Simulation summary

## Nb2CBr2 (space group R-3m, No. 166)
r2SCAN+rVV10 results
V/N: 18.7 A^3/atom

## Ba2PoO4 (space group Cmce, No. 64)
r2SCAN results
ΔHf: -2.20 eV atom⁻¹

## palladium bromide PdBr2 (space group R-3, No. 148), spin-restricted
r2SCAN+rVV10 results
theoretical density: 5.61 g/cm3
cohesion energy: 2.87 eV atom⁻¹
measured: PdBr2 (P21/c): cohesive energy 2.47 eV per atom (heats of formation); PdBr2 (amorphous): density 5.173 g/cm³ (288 K)

## CdGa2GeAs4 (space group I-42m, No. 121)
r2SCAN+rVV10 results
ΔHf: -0.28 eV atom⁻¹